At the PBEsol on rescaled r²SCAN geometries level, cleavage along a (10-10) plane doped with Sc at Al sites in AlN (space group P63mc) (wurtzite structure, 1.62 Sc per nm² or 1 per 4 primitive cells of the plane, neutral cell, cut between atomic planes 1.79 Å apart, with Al and N outermost on both sides) (remark: not checked against measurements; may depend on the slab's thickness) shows a change in the relaxed work of separation per Sc atom (its segregation energy from the crystal to the new surface, negative if it embrittles) of -1.10 eV, a relative change in the relaxed work of separation (from the pure crystal's) of -6.0 % and a relaxed work of separation (both faces together) of 4.41 J/m².